formula, theory, remark, energy of the interstitial B above the most stable state of B there [eV]
diffusion of boron along the Σ3 (112)[11̄0] symmetrical tilt grain boundary in body-centered cubic tungsten, DFT-PBEsol, the same calculation in r2SCAN missed its lab check, 0.00